Computed values

At the r²SCAN level, CaLa4Pt4 intermetallic (space group #87) shows a Fermi-level density of states g(EF) in the presence of SOC of 0.66 per eV per atom and an atomisation energy per atom including spin-orbit effects of 5.29 eV/atom.
According to r²SCAN+U, the gallium tungsten molybdenum oxide GaWMoO6 (space group #7) has a main component Vzz of the EFG tensor at Ga of -3.63 ×10²¹ V/m², an EFG asymmetry parameter η at the Ga site of 0.94, a magnitude of the Ga quadrupole coupling constant of 15.0 MHz, a highest nuclear quadrupole resonance frequency of gallium of 8.53 MHz, a main component Vzz of the EFG tensor at W of -13.2 ×10²¹ V/m² and an EFG asymmetry parameter η at the W site of 0.34.